Simulation summary

## SnSc2O2 (I4/mmm, #139), neutral O vacancy, O-rich conditions
DFT (r2SCAN) results
unrelaxed E_form: 6.23 eV
change in total magnetic moment: 0.0 μ_B

## Na2ThP2O8 (C2/c, #15), neutral Na vacancy, Wyckoff position 8f (0.11, 0.19, 0.46), in the Na-rich limit
DFT (r2SCAN) results
unrelaxed E_form: 5.67 eV
change in total magnetic moment: 1 μ_B